DFT results

clean W(110), surface W atom (bonded to 10 W, and to 2 C and Hf of the adsorbate; 0.3 Å above the adsorbate-free surface's top heavy atom) beside intact adsorbed HfCp(NMe2)3, adsorbate coverage of 0.88 per nm² / r²SCAN ΔSCF on r²SCAN+rVV10 geometries (remark: its lab check passed, but had no case like this; partly dissociated, with a bond stretched by over 18%) / core-level W 4f7/2 binding energy (from the Fermi level, calibrated to one measured line): 31.60 eV / core-level W 4f7/2 binding-energy shift (relative to the substrate's own line): 0.21 eV / initial-state part of the W 4f7/2 shift (relative to the substrate's own line): 0.35 eV / final-state (screening) part of the W 4f7/2 shift (relative to the substrate's own line): -0.14 eV
alpha-germanium, phosphorus on a lattice site complexed with sulfur on a lattice site, at the measured lattice, charge +1, C3v symmetry, atom: the defect's P, with 3 Ge as neighbours / r²SCAN / on-site force constant (stiffest axis, with all other atoms held): 11.4 eV/Å² / on-site force constant (middle axis, with all other atoms held): 11.4 eV/Å² / on-site force constant (softest axis, with all other atoms held): 6.50 eV/Å²
hydroxylated m-HfO2(-111) (2.3 terminal OH nm⁻², 2.3 bridging OH nm⁻²), reaction O-H* + WCl5 → O-WCl4* + HCl (first ligand exchange), 1.31 nm² supercell / r²SCAN+rVV10 (remark: not checked against measurements; a surface atom is also pulled from its site) / reaction energy (from the separated reactants to the separated products, at the best site found): -2.49 eV
2H-phase WS2 (P63/mmc) with 1.56% Cl-for-S substitution (dopant concentration 5.7×10²⁰ cm⁻³), 3D bulk layered phase, charge-neutral ordered dopants, undoped r2SCAN+rVV10 cell, dopant site with only a mirror plane (m), no spin-orbit / TASK on r²SCAN+rVV10 geometries (remark: not checked against measurements; another form is close in energy, and other methods may prefer it) / shift on doping of the lowest level into which the conduction band edge splits (majority spin): -0.047 eV / spectral weight of the lowest level into which the conduction band edge splits (majority spin): 70 % / shift on doping of the second-lowest level into which the conduction band edge splits (majority spin): 0.041 eV / spectral weight of the second-lowest level into which the conduction band edge splits (majority spin): 18 %
LaSi2 (lanthanum disilicide) (#141), random distribution of silicon vacancies, defect-to-lattice-site ratio 6.2:100, corresponding to 9% of the silicon positions / GGA-PBEsol (remark: from only one cell) / root-mean-square displacement of the atoms from their lattice sites: 0.07 Å / largest principal strain against the perfect crystal at equal volume (in any cell, uncertain by up to 2 points): 1.9 %
zincblende gallium arsenide (#216), chromium incorporated on the gallium sublattice, charge 0, spin 3/2, about C3v symmetry, nucleus: Ga with 4 As at 2.44 to 2.46 Å, 3.97 Å from the atom with the most spin, mean of 3 alike / DD-PBE0 on HSE06 geometries (remark: the isotropic part lacks core polarization) / isotropic ⁶⁹Ga hyperfine coupling a: 19.2 MHz / axial ⁶⁹Ga hyperfine coupling b (A∥ = a + 2b): -0.23 MHz
B3-type Al0.67Sc0.33N with cation-site occupancies of 8.33% Zn and 8.33% Ti, zero pressure, one Al24Sc16Ti4Zn4N48 SQS / r²SCAN (remark: not checked against measurements) / lattice constant a: 4.574 Å
P-3m1 HfS2 doped with 1.7×10^21 cm^-3 V on Hf sites (11.1% substitution), layered crystal in bulk form, neutral dopant superlattice, r2SCAN+rVV10 cell parameters of the undoped host, SOC excluded / LAK on r²SCAN+rVV10 geometries (remark: not checked against measurements) / shift of the conduction band edge on doping (aligned at the host's cores): 0.010 eV / spectral weight kept by the conduction band edge: 55 % / share of the conduction band edge on V: 35 % / spin splitting of the conduction band edge (minority minus majority): -0.403 eV